formula, case, method, remark, change in electron Schottky barrier height on polarization reversal (P away from minus toward the electrode) [eV]
(001)-oriented polar orthorhombic Hf0.5Zr0.5O2 (space group Pca2_1) between short-circuited (110)-oriented tungsten electrodes, "8 cation planes thick, ordered alloy, bcc W strained to fit the film, abrupt single-domain model, polarization counted from cubic fluorite, with Ti in place of all the outermost cations at its top interface, at the top electrode", TASK on r2SCAN+rVV10 geometries, the same calculation in r2SCAN+rVV10 missed its lab check; includes any change in the interface's bonding, -0.23